Formula  System  Theory  Remark  Result
clean (110) surface of tungsten  reaction [CHO2]* + MoCl5 → Cl* + [CHO2]MoCl4* at a full inhibitor layer of HCOOH (bound by HCOOH → CHO2* + ½ H2; 7.4 per nm²), 1.48 nm² cell, gas at 10 Pa  transition-state theory on optB88-vdW//r²SCAN+rVV10  not checked against measurements; with estimated vibrations  Arrhenius activation energy of the reaction from the adsorbed state (400 °C) 1.50 eV; log10 of the rate constant of the reaction from the adsorbed state in s⁻¹ (400 °C) 2.0; log10 of the reverse rate constant in s⁻¹ (400 °C) 6.2; log10 of the forward rate per site in s⁻¹, ignoring the reverse reaction (400 °C) 1.4
B-O bond breaking by aqueous HF etchant in a B(OH)F-OSi(OH)₃ cluster model of BSG (borosilicate glass)  3 further explicit waters, etchant at 1 mol/L, associative path  DLPNO-CCSD(T)/CBS//B3LYP-D4 plus ωB97M-V/SMD solvation  this method missed its lab check  Gibbs energy of the reactant complex relative to the separated reactants (25 °C) 29.0 kJ/mol; Gibbs energy of the first transition state relative to the separated reactants (B-F forms and H transfer, 25 °C) 43.1 kJ/mol; Gibbs energy of the first intermediate relative to the separated reactants (adduct, 25 °C) -2.1 kJ/mol; Gibbs energy of the second intermediate relative to the separated reactants (adduct, 25 °C) 13.6 kJ/mol; Gibbs energy of the third transition state relative to the separated reactants (B-O breaks, 25 °C) 27.7 kJ/mol; Gibbs energy of the product complex relative to the separated reactants (25 °C) 10.1 kJ/mol